r2SCAN+rVV10 gives C14H19IN2 (space group P-1) a density of states effective mass for electrons of 10 m_e, an effective conduction band density of states (300 K) of 8.5e+20 per cm³, a splitting between the lowest and second-lowest conduction bands of 0.00 eV, a hole effective mass mp* of 22 m_e, a DOS effective mass m*_DOS (holes) of 13 m_e and an effective DOS Nv (T = 300 K) of 1.2e+21 per cm³.
DFT (r2SCAN) gives La5CoGa (space group C2/c) a La 5d PDOS at EF (states/eV/La atom) of 0.77, a La 4f PDOS at EF (states/eV/La atom) of 0.094, a Co 3d PDOS at EF (states/eV/Co atom) of 0.41, a Ga 4s PDOS at EF (states/eV/Ga atom) of 0.020 and a Ga 4p PDOS at EF (states/eV/Ga atom) of 0.40.
DFT (r2SCAN) gives IrCo (space group I41/amd, No. 141) a V/N of 13 Å3/atom.
r2SCAN+rVV10 predicts that Sn2UTl3Se6 (space group C2/m, No. 12) has a highest spin moment in any atom-centred sphere of 1.41 μ_B.